Calculated properties

crystal, space group, case, method, remark, result
InGaBi2, -, "(001) film, about 15 Å thick", DFT-PBE, doubtful, N(E) within ~0.2 eV of E_F 0.362 states/eV per atom
C1 N1 Nb1 Ta1 (11-20) surface, "P3m1, no. 156", 9.0 Å thin film, DFT-PBE, -, N(E) within ~0.2 eV of E_F 0.595 states/eV per atom
Si2 Ta1 Ti1, "R-3m, no. 166", -, optB86b-vdW, -, N(E) within ~0.2 eV of E_F 0.622 states/eV per atom; ⟨v_F⟩ 3.968 10⁵ m/s
SnCSi6, R3m, -, DFT-PBEsol, -, N(E) within ~0.2 eV of E_F 0.110 states/eV per atom
MgCuAl2, -, "(001) film, about 14 Å thick", DFT-r2SCAN, -, N(E) within ~0.2 eV of E_F 0.323 states/eV per atom
Cu1 S1 Te1 Zn1, "R3m, no. 160", -, r2SCAN+rVV10, -, N(E) within ~0.2 eV of E_F 0.389 states/eV per atom; ⟨v_F⟩ 4.786 10⁵ m/s
SnTaVS6, P312, -, DFT-r2SCAN, -, N(E) within ~0.2 eV of E_F 0.361 states/eV per atom; spin polarization near the Fermi level 43.92 %; largest on-site spin moment 1.607 μB
Fe1 Ni1, -, "film, in (110) orientation,, film thickness ~9 Å, {100}-oriented with respect to the parent cubic axes", DFT (LDA), -, N(E) within ~0.2 eV of E_F 0.957 states/eV per atom; spin polarization near the Fermi level -36.46 %; largest on-site spin moment 2.915 μB
B1 In1 P2, "R3m, no. 160", -, DFT (LDA), -, N(E) within ~0.2 eV of E_F 0.073 states/eV per atom
As1 Li1 Si1 Zr1 (100) surface, "P4/nmm, no. 129", 3.6 Å thin film, DFT-PBE, doubtful, N(E) within ~0.2 eV of E_F 0.372 states/eV per atom
Ga1 In2 Te3 (100) surface, "Immm, no. 71", 8.7 Å thin film, DFT-r2SCAN, -, N(E) within ~0.2 eV of E_F 0.406 states/eV per atom
Ge1 Pd1 Pt1 Si1 (010) surface, "Pmc2_1, no. 26", 18.3 Å thin film, DFT-PBEsol, -, N(E) within ~0.2 eV of E_F 0.345 states/eV per atom
Ir1 Si2 Ti1 (010) surface, "Pmc2_1, no. 26", 13.9 Å thin film, DFT-PBEsol, -, N(E) within ~0.2 eV of E_F 0.661 states/eV per atom
Al2 Co1 Pt1 (010) surface, "Pmc2_1, no. 26", 5.2 Å thin film, DFT-PBEsol, -, N(E) within ~0.2 eV of E_F 0.651 states/eV per atom
FeSb2, Pnnm, "(001) surface, 7.8 Å film", DFT-r2SCAN, doubtful, N(E) within ~0.2 eV of E_F 0.687 states/eV per atom
Au3Ag, C2/m, -, PW91, -, N(E) within ~0.2 eV of E_F 0.242 states/eV per atom; ⟨v_F⟩ 12.53 10⁵ m/s
CrMnAs2, Pmc21, "(010) surface, 12.2 Å film", DFT-PBEsol, -, N(E) within ~0.2 eV of E_F 0.701 states/eV per atom; spin polarization near the Fermi level -0.52 %
P3 Sn4 (10-11) surface, "R-3m, no. 166", 6.9 Å thin film, PBE+D3, doubtful, N(E) within ~0.2 eV of E_F 0.327 states/eV per atom
Pt1 Se2 Te2 V1, "Cm, no. 8", "2D form, 2-layer slab", optB88-vdW, -, N(E) within ~0.2 eV of E_F 0.521 states/eV per atom; spin polarization near the Fermi level 51.56 %; largest on-site spin moment 0.929 μB
W6C5, C2/m, "(110) surface, 13.1 Å film", DFT (LDA), -, N(E) within ~0.2 eV of E_F 0.407 states/eV per atom
MnP-type PtSi (001) surface, -, 9.0 Å thin film, DFT-PBEsol, -, N(E) within ~0.2 eV of E_F 0.404 states/eV per atom
N1 Zr1, -, "film, in (10-10) orientation,, around 11 angstroms thick, outermost nitrogen swapped out for arsenic", DFT-PBEsol, doubtful, N(E) within ~0.2 eV of E_F 0.405 states/eV per atom
CrTaO4, Cmmm, "(010) surface, 13.1 Å film", DFT-PBEsol, -, N(E) within ~0.2 eV of E_F 0.146 states/eV per atom; spin polarization near the Fermi level 99.92 %
Al3 Cu2 (010) surface, "C2/m, no. 12", 8.7 Å thin film, PBE+D3(BJ), -, N(E) within ~0.2 eV of E_F 0.359 states/eV per atom
As2 Cu1 Sn1 (110) surface, "I-42d, no. 122", 6.2 Å thin film, RPBE, -, N(E) within ~0.2 eV of E_F 0.327 states/eV per atom
Sb2Te3, Immm, -, DFT-PBEsol, -, N(E) within ~0.2 eV of E_F 0.626 states/eV per atom
Si4CGe3, Cm, "(010) surface, 7.3 Å film", DFT (LDA), -, N(E) within ~0.2 eV of E_F 0.204 states/eV per atom
Ti2 Zr1 (10-10) surface, "P6/mmm, no. 191", 12.1 Å thin film, DFT-PBE, -, N(E) within ~0.2 eV of E_F 1.416 states/eV per atom
L10 AuAg, P4/mmm, "(101) surface, 12.0 Å film", DFT-PBEsol, -, N(E) within ~0.2 eV of E_F 0.294 states/eV per atom
Ga2 Nb1 Sc1, -, "film, in (110) orientation,, around 8 angstroms thick, outermost niobium swapped out for tantalum", optB88-vdW, -, N(E) within ~0.2 eV of E_F 0.756 states/eV per atom
C4 Hf1 Nb2 V1 (11-20) surface, "R3m, no. 160", 4.7 Å thin film, DFT-PBE, -, N(E) within ~0.2 eV of E_F 0.571 states/eV per atom
RuNiCu3, I4mm, "(110) surface, 7.1 Å film", DFT (LDA), -, N(E) within ~0.2 eV of E_F 1.167 states/eV per atom; spin polarization near the Fermi level -11.95 %; largest on-site spin moment 0.874 μB